{"compound": "Ba4Cd2BiAs3", "space_group": "Cm, no. 8", "method": "HSE06", "electron effective mass [m₀]": 0.13}